Computed values

formula, space group, method, distance to the next valence band [eV]
Cs3Bi2P3S12, P21/c, r2SCAN+rVV10, 0.00
CuGa3As2Te2, P-4m2, r2SCAN+rVV10, 0.00
K2DyBiSe4, P2/m, r2SCAN+rVV10, 0.26
Li3TlCl6, R3, r2SCAN meta-GGA, 0.00